First-principles data

1. Cd2MgSe3 in I-4m2, (100) surface, 10.7 Å film: PBE+D3(BJ) E_vac − E_CBM 4.1 eV